Calculations on Al2 Cd2 In1 O8 Sc1 (Pm) with DFT-PBE yield an energy of mixing ΔE_mix (reference states: ScCdAlO4 and InCdAlO4, both in space group R3m) of 11.33 meV/atom.